NSiTi<sub>2</sub> [P6<sub>3</sub>/mmc] | r²SCAN+SOC | DOS within ~0.2 eV of E<sub>F</sub>: 0.333 states/eV per atom
SnGe2Si5 [Pmm2], -3.6% biaxial strain in the (100) plane, other dimensions held | r2SCAN meta-GGA (remark: without LO-TO splitting) | maximum zone-center phonon frequency (no LO-TO splitting): 517 cm-1
ordered SrLuCuSe<sub>1.5</sub>S<sub>1.5</sub> [Cm], +1.5% uniaxial strain along [010] | HSE03+SOC | calculated band-gap energy: 1.88 eV
CoIrSb<sub>2</sub>Te<sub>2</sub> [P2<sub>1</sub>] | r2SCAN meta-GGA (remark: doubtful) | directionally averaged hole effective mass (harmonic mean): 0.281 m0
Ba2IrO4 [I4/mmm], +1% biaxial strain in the (110) plane, other dimensions held | r2SCAN meta-GGA (remark: without LO-TO splitting) | maximum zone-center phonon frequency (no LO-TO splitting): 526 cm-1
BaCuF4 [P4/mbm] | r2SCAN meta-GGA | total magnetic moment per atom: 0.17 Bohr magnetons per atom
intermetallic AlTiPt<sub>6</sub> [P4/mmm] | SevenNet-0 (machine-learned potential) | elastic tensor component C<sub>44</sub>: 52.17 GPa | ν<sub>H</sub>: 0.391 | aggregate compressional wave velocity V<sub>P</sub>: 4.093 km s⁻¹ | polycrystalline transverse sound velocity: 1.734 km s⁻¹ | Debye temperature from elastic wave velocities: 235.2 K
titanium tungsten oxide (Ti<sub>6</sub>WO<sub>12</sub>) [R-3] | DFT-LDA | total magnetic moment per atom: 0.27 Bohr magnetons per atom
magnesium lanthanum indium nitride (MgLa<sub>2</sub>InN) [P4/mmm] | HSE06 hybrid DFT | enthalpy of formation: -0.81 eV atom⁻¹
strontium platinum copper arsenide (Sr<sub>2</sub>PtCuAs<sub>2</sub>) [P-6m2] | HSE06 hybrid DFT | enthalpy of formation: -1.04 eV atom⁻¹
Na<sub>8</sub>O<sub>3</sub>Se [Pm-3m] | mBJ (remark: doubtful) | directionally averaged hole effective mass (harmonic mean): 5.610 m0
intermetallic AgSn<sub>2</sub> [I4/mcm] | DFT-LDA | V/N: 22.3 Å³ per atom